monoclinic HfO2 in P21/c, No. 14, O–O defect pair (O_i–O_i), charge -1, spin 1/2, about C1 symmetry, nucleus: Hf with 8 O at 2.06 to 2.31 Å, 2.09 Å from the atom with the most spin by r²SCAN on HSE06 geometries (remark: this charge is never the stable one; the isotropic part lacks core polarization) -> ¹⁷⁷Hf isotropic hyperfine parameter a_iso -26.3 MHz, b(¹⁷⁷Hf) in A∥ = a + 2b -0.61 MHz